1. rock-salt SrO in Fm-3m: r2SCANh calculated band-gap energy 4.61 eV; vs expt.: band gap 5.8 eV
2. BiAl(BO3)2 in R-3: r2SCANh calculated direct gap Eg^dir 5.74 eV, ρ 5.81 g/cm3, decomposition energy ΔEd (compound minus competing phases) 8 meV/atom